rhombohedral In₃Bi₃Se₈ [R-3m], Sb_Bi, 1 out of 6
functional: HSE06 hybrid DFT
D(E) averaged from about 0.4 eV below to about 0.4 eV above EF: 0.218 states/eV per atom